Calculated properties

BiInHg2Sr (space group C2/m), under biaxial strain of -1% in the (010) plane by BEEF-vdW -> strain-induced change in total energy 0.751 meV per atom, mean in-plane stress (negative in compression) -0.388 GPa